Computed values

With CHGNet 0.3.0+D3(BJ) (machine-learned potential), we obtain for ScAlN2 (space group R-3m) (+1% biaxial strain in the (0001) plane) an average volume per atom of 9.7 Å³ per atom.